HSE06 run on diamond cubic Si (Fd-3m), Au on Si's site next to Sb on Si's site, in its lowest form at each charge (remark: the spin is unsure) finished: lowest principal value of the elastic dipole (positive if it expands the crystal) (charge 0) = -1.2 eV, middle principal value of the elastic dipole (positive if it expands the crystal) (charge 0) = 13.0 eV, highest principal value of the elastic dipole (positive if it expands the crystal) (charge 0) = 14.1 eV
rev-vdW-DF2//r²SCAN+rVV10 run on EtSH adsorbed on hydroxylated MgO(111), with 13.1 bridging OH per nm², coverage 1.09 per nm², intact (remark: not checked against measurements) finished: adsorption energy (negative if bound) = -0.37 eV
DD-PBE0 on HSE06 geometries run on baddeleyite-type hafnium oxide, Sr_{Hf}–Cu_{i} pair, charge +2, spin 1/2, about C1 symmetry, nucleus: Sr with 7 O at 2.28 to 2.53 Å, part of the defect, 2.37 Å from the atom with the most spin finished: quadrupole coupling eQVzz/h of ⁸⁷Sr = -85.4 MHz, net spin on the atom (in its Voronoi cell) = 0.019 electrons
DD-PBE0 on HSE06 geometries run on aluminum nitride, Au_{Al} center, charge 0, spin 1, about C1 symmetry, nucleus: Al with 4 N at 1.88 to 1.90 Å, 3.12 Å from the atom with the most spin finished: quadrupole coupling eQVzz/h of ²⁷Al = 3.20 MHz, net spin on the atom (in its Voronoi cell) = 0.001 electrons
r²SCAN-D4/SMD//B3LYP-D4 run on Si–N bond cleavage in SiF3-N(SiH3)2 (silicon nitride cluster model) via acid hydrolysis with aqueous H3O⁺, 1 further explicit water, etchant at 1 mol/L, associative path (remark: this method missed its lab check; with so few waters the barrier may be far off; ωB97M-V's Si-N barriers are far below those from measured etch rates) finished: Gibbs energy barrier at 25 °C (largest rise from the reactants or any minimum reached first) = 93.0 kJ/mol, log10 of the Eyring rate per bond in s⁻¹ (25 °C, 1 mol/L of etchant) = -3.5
PBEsol run on Bi_n cluster (n = 3) adsorbed on a 1T-phase SnS2 monolayer, unreacted with the surface (remark: the same calculation in r2SCAN+rVV10 missed its lab check) finished: energy of the heaped or upright form less the flat-lying form = 0.96 eV
HSE06 on r²SCAN geometries run on gallium phosphide (F-43m), Li interstitial at the P-core Lomer dislocation, Burgers vector 1/2⟨110⟩, line along ⟨110⟩, glide plane (001), core structure: 5/7 ring, one defect per 15.4 Å of line (remark: not checked against measurements; the crystal between the cell's cores is strongly sheared) finished: most stable charge state (at the core, Fermi level at mid-gap) = -1 e, most stable charge state (in the bulk, Fermi level at mid-gap) = 1 e
r²SCAN+rVV10 run on amorphous HfOF2 model, reaction Hf* + 4 F* + Sn(acac)2(g) → Hf vacancy + HfF3(acac)(g) + SnF(acac)(g) at a top Hf atom (originally bonded to 6 F), 1.39 nm² cell (remark: this method missed its lab check on which materials etch; one site of one small amorphous model) finished: overall reaction energy per atom removed = 2.42 eV
LAK with a full core hole on r²SCAN geometries run on melt-quenched amorphous InGaZnO4 (quench rate 270 K/ps), O atom (neighbours Ga at 1.95 Å (which has 5 O), Zn at 2.02 Å (5 O), Zn at 2.04 Å (4 O), In at 2.25 Å (5 O)), defect-free, quenched sample 5, 1 eV broadening, energy scale calibrated to ZnO's measured peak (remark: not checked against measurements; a learned potential made the glass) finished: peak cross-section of the O K-edge absorption (1st of 3 peaks) = 0.95 Mb, peak cross-section of the O K-edge absorption (2nd of 3 peaks) = 0.71 Mb, peak cross-section of the O K-edge absorption (3rd of 3 peaks) = 0.62 Mb
r²SCAN molecular dynamics run on gallium nitride (P63mc), recoil event initiated on the nitrogen sublattice, wurtzite structure, bonded to 4 Ga, 192-atom cell at 0 K, kicked about 3° off the line of one of its bonds, towards that neighbour, 3° from pointing at a bonded neighbour, 71° from the c axis, on a line that passes 0.1 Å from the Ga atom 1.9 Å ahead (remark: not checked against measurements; from the kinematics of one head-on collision with a free atom) finished: minimum H ion energy to give the threshold recoil (for any lasting damage) = 113 eV, minimum He ion energy to give the threshold recoil (for any lasting damage) = 41.1 eV, minimum B ion energy to give the threshold recoil (for any lasting damage) = 28.9 eV, minimum F ion energy to give the threshold recoil (for any lasting damage) = 29.1 eV, minimum Ar ion energy to give the threshold recoil (for any lasting damage) = 36.9 eV, minimum As ion energy to give the threshold recoil (for any lasting damage) = 53.5 eV
rev-vdW-DF2 run on the reaction Al(CH3CH(CH2)CH3)I* → Al(CH3CH(CH2)CH3)* + I* on Al-terminated D023-ZrAl3(110) (remark: this method puts whole depositions too far uphill) finished: reaction energy (each species adsorbed separately) = -0.04 eV
optB88-vdW//rev-vdW-DF2 run on decomposition of TaI5* to TaI4* + I* over silicon-terminated TaSi2(10-12) with preadsorbed chlorine (7.9 atoms/nm²), 1.53 nm² cell (remark: the same calculation in rev-vdW-DF2 missed its lab check on clean surfaces' barriers; the surface itself rearranges; counts from the reactant's rearranged layer; the top may be too high, as its layer is in a higher form than the reactant's; may include a further rebuilding of the surface; the clean surface was searched harder than the layer; only an estimate, as no saddle converged; it binds differently on the clean surface; the clean surface's value is doubtful) finished: energy of the transition state less that on the clean surface, both relative to the gas = 2.52 eV